Computed values

1. Y6As5Bi (C2/m), (010) surface, 6.2 Å film: optB88-vdW E_vac − E_F 3.95 eV
2. monoclinic lanthanum disilicate (La2Si2O7) (C2/m), S substituting for O (site 1 of 3), 1 of 21 replaced: DD-RSH-CAM calculated largest energy gap near the Fermi level 7.205 eV, calculated ε(lowest unoccupied) − ε(highest occupied) 7.205 eV
3. AgCu3 (Imma), (001) surface, 22.1 Å film: mBEEF (remark: doubtful) density of states within about 0.2 eV of the Fermi energy 0.253 states/eV per atom
4. CePd2Si2, (100) film, about 8 Å thick, with Sr for the outermost Ce: DFT (PBEsol) magnetic moment per atom 0.03 μB per atom
5. triclinic SnAu4Pd (P-1): PBEsol+DMFT calculated VBM–CBM gap 0.00 eV
6. tetragonal Cr8N (P42/mnm): PBEsol+DMFT long-time d-shell moment in the paramagnet (maximum over sites) 0.390 μB, highest instantaneous on-site magnetic moment of the d electrons 2.046 μB, quasiparticle mass enhancement 1.392
7. tetragonal CuScMg2 (P4mm), neutral Cu-on-Sc antisite, relative to the pure elements, supercell of 32 atoms: DFT-LDA (remark: doubtful: it includes the strain energy of another functional's geometry) formation enthalpy 1.17 eV
8. tetragonal PtRb3H5 (P4/mbm): vdW-DF-cx calculated largest energy gap near the Fermi level 2.761 eV, calculated ε(lowest unoccupied) − ε(highest occupied) 2.761 eV
9. triclinic Sn6InCuAu4 (P1), neutral vacant Sn site (next to 4 Au and 2 Cu), cell size N_atoms = 24: HSE06 hybrid DFT density of states within about 0.4 eV of the Fermi energy 0.356 states/eV per atom
10. V2WFe (Fm-3m), neutral W vacancy, 32-atom cell: DFT (PBEsol) (remark: doubtful: the average over energy may be far from the value at the Fermi level itself, and can even change the other way) density of states within about 0.4 eV of the Fermi energy 0.804 states/eV per atom
11. trigonal In3Ag8Au (P3m1), neutral In-on-Au antisite, relative to the pure elements, supercell of 48 atoms: r2SCAN meta-GGA formation enthalpy -0.32 eV
12. monoclinic Ta2Zn3O8 (C2/c), Co substituting for Ta, 1 of 4 replaced: r2SCAN meta-GGA substitution energy E_sub 8.92 eV
13. rhombohedral Ag3Rb2CsAsP (R3m): DFT (PBEsol) polycrystalline transverse sound velocity 1.473 km s⁻¹, Θ_D (elastic) 159.5 K
14. Mg2ZnHgF4 (P2/m): HSE06 hybrid DFT density of states within about 0.4 eV of the Fermi energy 0.095 states/eV per atom
15. tetragonal PdY2Ge2 (P4/mbm), neutral Pd-on-Ge antisite, relative to the pure elements, supercell of 30 atoms: HSE06 hybrid DFT (remark: doubtful: it includes the strain energy of another functional's geometry) formation enthalpy 0.26 eV
16. tetragonal Pt4Sr2Si3 (I-4m2): DFT (PBEsol) density of states within about 0.2 eV of the Fermi energy 0.573 states/eV per atom, modulus of rigidity (Hill average) 43.56 GPa, Hill Young's modulus E_H 116.7 GPa, elastic tensor component C11 167.5 GPa, elastic tensor component C12 90.12 GPa, elastic tensor component C13 96.28 GPa
17. monoclinic WNbTe4 (Cm), nanosheet, 2-layer stack: vdW-DF2 (remark: doubtful) E_vac − E_F 5.08 eV
18. gallium trifluoride (GaF3), (10-10) thin film, around 7 Å in thickness: DFT (PBEsol) calculated smallest valence-to-conduction band gap at the same k-point 4.148 eV
19. VCu5Al2 (Pmmm): r2SCAN meta-GGA density of states within about 0.4 eV of the Fermi energy 0.286 states/eV per atom, largest atomic spin magnetic moment 1.981 μB
20. hexagonal Pt5Mo (P-62m): HSE06 hybrid DFT density of states within about 0.4 eV of the Fermi energy 0.791 states/eV per atom
21. tetragonal PdNb (P4/mmm), (1 1 0) slab, d_slab = 9.8 Å: DFT (PBEsol) density of states within about 0.2 eV of the Fermi energy 0.977 states/eV per atom
22. La2Ag4ZnGa3 (P-4m2), neutral Ga vacancy (4-fold site), 30-atom cell: DFT (PBEsol) density of states within about 0.4 eV of the Fermi energy 0.655 states/eV per atom
23. tetragonal Ag4Au5 (I4/mmm), Ga substituting for Au (next to 4 Ag and 8 Au), 1 of 15 replaced: DFT (PBEsol) (remark: doubtful) substitution energy E_sub -0.16 eV
24. monoclinic Ag2Co8Nb5Ti (P2/m): DFT (PBEsol) average nearest-neighbor distance around Ti (CN = 8) 2.494 angstrom, average nearest-neighbor distance around Nb (CN = 8) 2.595 angstrom